Computed values

We ran PET-MAD-S 1.6 (machine-learned potential) on GaRuMg(110) surface in I4mm (6.7 Å slab) and found that its surface energy is 1.62 J/m².